Task: estimate the one-shot HSE06 on r2SCAN+rVV10 orbitals and geometries result for an unsupported (112) nanosheet comprising 8 cationic layers of t-ZrO2 (P42/nmc) (indexing cell 3.6 Å × 3.6 Å × 5.2 Å, O-to-NH substitution density of 3 per 37 Å² per side) (remark: this method missed its lab check; sensitive to the arrangement of H; the k-mesh can miss a band edge).
Answer: bulk-referenced ionization potential (average of the two surfaces) 6.30 eV

Q: What does one-shot HSE06 on r2SCAN+rVV10 orbitals and geometries give for a free-standing (101) film of 10 cation layers cut from polar orthorhombic (Pca21) Hf0.5Zr0.5O2 (polar axis c, Hf and Zr in alternate planes, bare) (remark: this method missed its lab check; the k-mesh can miss a band edge)?
A: The ionization energy (IE) from the bulk VBM at the face with positive polarization charge is 6.00 eV and the ionisation energy I from bulk E_v at the surface with negative bound charge is 8.76 eV.